First-principles data

Within r²SCAN on r²SCAN+rVV10 geometries, a surface Si atom (bonded to 3 O, and to O of the adsorbate; 0.9 Å below the adsorbate-free surface's top heavy atom) beside reacted H2O (split into OH (on Si) and H (on O)) on dried a-SiO2 slab with a free OH coverage of 1.4 nm⁻² and strained Si exposed at the surface (adsorbed at a surface density of 0.69 × 10¹⁴ per cm²) (remark: one small patch, and a learned potential made the glass; the surface is metastable, as it has a lower form; other products may be lower) is found to have a Bader charge of Si (ground state) of 3.21 e and a Bader charge of Si (with the core hole, counting its charge) of 3.44 e.